* rhombohedral CaSb<sub>2</sub>TiS<sub>6</sub> in R3: DFT (PBEsol) formation enthalpy -0.93 eV/atom
* Zr3PtS8 in R-3m, -2% biaxial strain in the (11-20) plane: PET-OMat-S (machine-learned potential) strain energy 4.706 meV atom⁻¹, avg. in-plane stress (+ = tension) -1.728 GPa
* L12 TiZn<sub>3</sub> in Pm-3m, lattice fixed to that of TiPd<sub>3</sub>: DFT (PBEsol) density of states within about 0.2 eV of the Fermi energy 0.782 states/eV per atom, mean magnitude of the group velocity on the Fermi surface 3.566 10⁵ m/s, G<sub>Hill</sub> 47.30 GPa, isotropic Young's modulus in the Voigt–Reuss–Hill (VRH) scheme 124.2 GPa, elastic stiffness constant C<sub>11</sub> 137.4 GPa, elastic stiffness constant C<sub>12</sub> 97.50 GPa
* trigonal Al<sub>3</sub>SbAs<sub>2</sub> in P3m1, biaxially strained by -1.5% in the (0001) plane: MACE-MPA-0 (machine-learned potential) (remark: without LO-TO splitting) maximum zone-center phonon frequency (no LO-TO splitting) 356 cm-1